| Compound | System | Theory | Remark | Result |
|---|---|---|---|---|
| a-Si₃N₄ slab terminated by NH₂ (4.3 nm⁻²) and NH (4.3 nm⁻²) | reaction N-H* + Mo(MeCp)(CO)2(NO) → N-Mo(CO)2(NO)* + MeCpH (Mo(MeCp)(CO)2(NO) = dicarbonyl(methylcyclopentadienyl)(nitrosyl)molybdenum), 1.16 nm² cell | ωB97M-V//r2SCAN+rVV10 | r2SCAN+rVV10 missed its lab check on barriers; its edge-sharing tetrahedra may be unusually reactive; one patch of a glass that a learned potential made; the slab has a lower form | activation energy from the adsorbed state 1.83 eV; apparent activation energy relative to the separated reactants 0.86 eV |
| Si(100)-(2×1), with one H on each dimer atom | etch step (*Si)2(*SiH)SiH + HF(g) + NH3(g) → (*Si)2(*SiH)SiF + H2(g) + NH3(g) (HF replacing H, with NH3 as the proton's relay), 1.18 nm² cell | RPBE//r2SCAN+rVV10 | r2SCAN+rVV10 missed its lab check on barriers; a barrierless path may exist; a higher saddle may lie on the way; the saddle covers only a later part of the step | activation barrier relative to the adsorbed state 0.68 eV; ETS relative to the separated reactants 0.41 eV |
| amorphous Al₂O₃ surface of 7.2 OH/nm² carrying the O-WCl₄* product of the WCl₅ step O-H* + WCl₅ → O-WCl₄* + HCl | reaction WCl4* + H2 → WHCl3* + HCl, 1.11 nm² cell | rev-vdW-DF2//r2SCAN+rVV10 | not checked against measurements; one patch of a glass that a learned potential made; the precursor's own reaction is doubtful; the slab has a lower form | activation energy from the adsorbed state 0.94 eV; apparent activation energy relative to the separated reactants 1.00 eV; energy change of reaction from isolated reactants to adsorbed products 0.57 eV; overall energy change of reaction from isolated reactants to isolated products 1.01 eV; E_des of the gaseous product 0.44 eV |
| Ge(100)-(2×1), with one Cl on each dimer atom | etch step Cl2(g) → Cl (on its neighbour Ge) + Cl (on the site's own Ge), with the surface's Ge-Ge (the named bond) parted (the first reaction of Cl2 near the Ge-Ge back bond of (*Ge)2GeCl2; once the site has reacted with 1 Cl2), 1.28 nm² cell | HSE06-D3(BJ)//r2SCAN+rVV10 with a ωB97M-V cluster correction | r2SCAN+rVV10 missed its lab check on barriers; another bond may react more easily; includes the strain of a crowded layer | activation barrier relative to the adsorbed state 0.87 eV; ETS relative to the separated reactants 0.65 eV; reverse barrier 2.83 eV; overall energy barrier (largest energy rise from any state to any later state) 0.87 eV |
| α-quartz SiO₂(0001) with a silanol number of 9.7 OH/nm² (all geminal) | etch step (*O)2SiF2 + HCl(g) + H2O(g) → (*O)SiClF2 + *OH + H2O(g) (HCl breaking the Si-O back bond, with H2O as the proton's relay), 1.44 nm² cell | RPBE//r2SCAN+rVV10 | r2SCAN+rVV10 missed its lab check on barriers; a higher saddle may lie on the way; a lower adsorbed state, with the proton already passed, may exist; the saddle covers only a later part of the step | activation barrier relative to the adsorbed reactants 2.22 eV |
| AlN(0001) with 75% of the surface Al atoms bearing NH₂ and 25% bearing NH₃ | reaction N-H* + HfCp(NMe2)3 → N-Hf(C5H5)(NMe2)2* + HNMe2 (HfCp(NMe2)3 = (cyclopentadienyl)tris(dimethylamido)hafnium), 1.00 nm² cell | HSE06-D3(BJ)//r2SCAN+rVV10 | r2SCAN+rVV10 missed its lab check on barriers; the polar slab has an unscreened field; the product isn't quite the equation's | activation energy from the adsorbed state 2.28 eV; apparent activation energy relative to the separated reactants 1.45 eV |
| H-covered Si(001)-2×1 | reaction H* + H* → H2(g) (recombinative desorption) at facing atoms of two dimer rows (Ge-H and Ge-H), 2.36 nm² cell | HSE06-D3(BJ)//r2SCAN+rVV10 with a ωB97M-V cluster correction | r2SCAN+rVV10 missed its lab check on barriers; the path was followed in a higher electronic state | ΔE‡ 2.68 eV |
| bare W(110) | reaction C2F3O* → CF3* + CO* at a full inhibitor layer of CF3COOH (bound by CF3COOH → C2OF3* + O* + ½ H2; 3.4 per nm²), 1.48 nm² cell | rev-vdW-DF2//r2SCAN+rVV10 | r2SCAN+rVV10 missed its lab check on layers' densities and losses | energy barrier to reaction 1.81 eV |
| amorphous HfO2 with 6.7 OH per nm² | reaction O-H* + Hf(MeCp)2Me2 → O-Hf(MeCp)2Me* + CH4 (Hf(MeCp)2Me2 = dimethylbis(methylcyclopentadienyl)hafnium), 1.19 nm² cell | optB88-vdW//r2SCAN+rVV10 | r2SCAN+rVV10 missed its lab check on barriers; a higher saddle may lie on the way; an approximate top, which may be no true saddle; crowded by its periodic images; one patch of a glass that a learned potential made | activation energy from the adsorbed state 0.94 eV |
| clean molybdenum (110) surface | reaction imidazole → N2C3H3* + H* (by N-H scission), 1.12 nm² cell | r2SCAN+rVV10 | this method missed its lab check on barriers | activation energy from the adsorbed state 0.92 eV; apparent activation energy relative to the separated reactants -1.64 eV |
| clean ruthenium (0001) surface | reaction HfCp(NMe2)3 → C11H22HfN3* + H* (by C-H scission; HfCp(NMe2)3 = (cyclopentadienyl)tris(dimethylamido)hafnium), 1.01 nm² cell | optB88-vdW//r2SCAN+rVV10 | r2SCAN+rVV10 missed its lab check on barriers; crowded by its periodic images | activation energy from the adsorbed state 0.47 eV; apparent activation energy relative to the separated reactants -2.17 eV |
| otherwise H-passivated 4H-SiC(000-1) surface with bilayer-high steps | reaction H2(g) + Cl* → H* + HCl(g) (exchange with a surface group; the two bonds swap partners) at a surface Si atom at a step's edge, a neighbouring Si bears H, 2.62 nm² cell | rev-vdW-DF2//r2SCAN+rVV10 | not checked against measurements | activation barrier relative to the adsorbed state 2.40 eV; TS energy vs. separated reactants 2.35 eV; reverse barrier height with respect to the products in their adsorbed state 1.65 eV |
| hydroxylated wurtzite ZnO(0001) surface with a bridging OH density of 5.6 nm⁻² | reaction O-H* + O-ZnEt* → (O)2Zn* + C2H6 (later ligand exchange; following O-H* + ZnEt2 → O-ZnEt* + C2H6; the grafted Zn is bonded to one O and one OH of the surface), 1.08 nm² cell | RPBE//r2SCAN+rVV10 | r2SCAN+rVV10 missed its lab check on barriers; may be largely strain; the polar slab has an unscreened field | ΔE‡ 1.38 eV; reverse barrier height with respect to the products in their adsorbed state 0.81 eV |
| clean copper (111) surface | reaction ethanedithiol → HS* + C2H4* + HS* (in which further bonds part too; ethanedithiol = 1,2-ethanedithiol), 0.88 nm² cell | rev-vdW-DF2//r2SCAN+rVV10 | r2SCAN+rVV10 missed its lab check on barriers | activation energy from the adsorbed state 0.59 eV; apparent activation energy relative to the separated reactants -0.35 eV |